4H-SiC (space group P6₃mc), N_C–O_C complex, on the hexagonal site of C and the hexagonal site of C, net spin 1 μB at charge +2 and 0 μB at charge +1, in a metastable form at charge +1; DD-r²SCAN (remark: the pair isn't bound at some charges; such barriers missed their lab check, and real ones can be far lower); classical thermal barrier for hole capture from the 1D configuration-coordinate model, starting charge state +1: 0.14 eV; Eb (Marcus), hole capture, q = +1: 0.33 eV